According to RPBE, an adsorbed magnesium cluster of 5 atoms on clean ZrN(100) (lowest-energy geometry found, no chemical reaction with the support) (remark: the same calculation in r2SCAN+rVV10 missed its lab check; a larger cell may hold a lower, longer shape; the program warned about an electronic state) has an energy cost of splitting off one atom as an isolated adatom of 0.55 eV.

At the rev-vdW-DF2 level, a 4-atom magnesium cluster adsorbed on the α-cristobalite SiO2(101) surface bearing 2.4 trimethylsiloxy and 2.4 OH groups per nm² (lowest-energy geometry found, no chemical reaction with the support) (remark: the same calculation in r2SCAN+rVV10 missed its lab check; an atom lies within the surface; may include a change of the surface itself; includes the cost of raising sunken adatoms to the surface; includes a change of depth between the clusters) shows an energy cost of splitting off one atom as an isolated adatom of 0.38 eV.

At the r2SCAN+rVV10 level, Au_6 cluster on monolayer MoSe2 (lowest-energy geometry found, no chemical reaction with the support) (remark: this method missed its lab check; the program warned about an electronic state; the flat form isn't level) shows an energy cost of splitting off one atom as an isolated adatom of 2.29 eV.

At the PBEsol level, 5-atom Zn nucleus on an Ir(111) substrate (lowest-energy geometry found, no chemical reaction with the support) (remark: the same calculation in r2SCAN+rVV10 missed its lab check; a larger cell may hold a lower, longer shape) shows an energy cost of splitting off one atom as an isolated adatom of 0.34 eV.

At the r2SCAN+rVV10 level, 6-atom Mn cluster on a free-standing MoS2 monolayer with 1/16 of the top-layer S atoms removed (lowest-energy geometry found, no chemical reaction with the support) (remark: this method missed its lab check; each separated part has a vacancy of its own; rests on an intact structure that is metastable against reacting with the surface) shows an energy cost of splitting off one atom as an isolated adatom of -0.85 eV and a fragmentation energy, N → 3 + 3 atoms, both fragments adsorbed of -0.42 eV.

According to PBEsol, the Fe cluster of 5 atoms on β-Si3N4(10-10) carrying 4.5 NH2/nm² and 4.5 NH/nm² (lowest-energy geometry found, no chemical reaction with the support) (remark: the same calculation in r2SCAN+rVV10 missed its lab check; may include a change of the surface itself; an atom lies within the surface; rests on an intact structure that is metastable against reacting with the surface) has an energy cost of splitting off one atom as an isolated adatom of 3.40 eV.

According to PBEsol, a 4-atom iron cluster supported on the bare (10-10) surface of wurtzite ZnO (lowest-energy geometry found, no chemical reaction with the support) (remark: the same calculation in r2SCAN+rVV10 missed its lab check; rests on an intact structure that is metastable against reacting with the surface; the flat form isn't level) has an energy cost of splitting off one atom as an isolated adatom of 1.57 eV and a fragmentation energy, N → 2 + 2 atoms, both fragments adsorbed of 1.97 eV.